{"compound": "dissociation of adsorbed CH₃NH into CH₃N* and H* on Si-terminated TaSi₂(101̄2)", "method": "RPBE//rev-vdW-DF2", "remark": "not checked against measurements", "reaction energy E_rxn, non-interacting separate adsorbates [eV]": 0.02}
{"compound": "organosilicate glass (SiCOH) with CH2 as a quarter of its bridges (modelled as Si32C16O48H32)", "system": "reaction Si-C + H2O → Si-OH + H-C of one molecule with one Si-C bond, at one 1.87 Å bond picked for a low product, with the attacked Si bonded to 2 O and 2 C, and the leaving C to 2 H and 2 Si at angles of 107°, 111° and 116° to the bond", "method": "rev-vdW-DF2 on r2SCAN+rVV10 geometries", "remark": "the same calculation in r2SCAN+rVV10 missed its lab check on reaction energies; the glass is a bond-switching model", "reaction energy relative to the gas-phase molecule and the pristine glass (negative = exothermic) [eV]": -1.05}
{"compound": "the reaction CH3NCH* → CH3N* + CH* on Al-terminated Al3Ti(110)", "method": "r2SCAN+rVV10//rev-vdW-DF2", "remark": "not checked against measurements", "reaction energy E_rxn, non-interacting separate adsorbates [eV]": -1.11}
{"compound": "CH₃CH* → CH₃C* + H* on Mo(110)", "method": "optB88-vdW//rev-vdW-DF2", "remark": "not checked against measurements", "reaction energy E_rxn, non-interacting separate adsorbates [eV]": -0.77}
{"compound": "reaction Ru(CH2CHCH2)2(cod)* + O* → Ru(CH2CHCH2)(CH2CCH2)(cod)* + OH* on Ru(0001)", "system": "cod: 1,5-cyclooctadiene", "method": "r2SCAN+rVV10//rev-vdW-DF2", "remark": "this method puts whole depositions too far uphill; a bond is so stretched that an adsorbate may be little more than its pieces", "reaction energy E_rxn, non-interacting separate adsorbates [eV]": -1.63}
{"compound": "OH-terminated amorphous HfO₂ (6.7 OH nm⁻²)", "system": "reaction O-H* + HfCp(NMe2)3 → O-Hf(C5H5)(NMe2)2* + HNMe2 (HfCp(NMe2)3 = (cyclopentadienyl)tris(dimethylamido)hafnium) at a full inhibitor layer of CF3COOH (bound by CF3COOH + OH* → C2O2F3* + H2O; 4.2 per nm²), cell footprint 1.19 nm²", "method": "rev-vdW-DF2//r2SCAN+rVV10", "remark": "not checked against measurements; a surface atom is drawn up, over an unknown barrier; one patch of a glass that a learned potential made", "ΔEr for forming the adsorbed products from the non-interacting reactants [eV]": -0.14, "energy of the separated products relative to the separated reactants [eV]": 0.26}
{"compound": "reaction Co(Me-amd)* + O* → Co(CH3NC(CH3)NCH2)* + OH* on Co(0001)", "system": "Me-amd: N,N'-dimethylacetamidinate", "method": "rev-vdW-DF2", "remark": "this method puts whole depositions too far uphill", "reaction energy E_rxn, non-interacting separate adsorbates [eV]": -0.02}
{"compound": "β-Si3N4(0001) with 6.0 Si-H and 6.0 NH per nm²", "system": "reaction aniline → NHPh* + H* (by N-H scission, opening one of the surface's Si-N bonds), 1.50 nm² cell", "method": "rev-vdW-DF2//r2SCAN+rVV10", "remark": "not checked against measurements", "ΔEr for forming the adsorbed products from the non-interacting reactants [eV]": 1.14}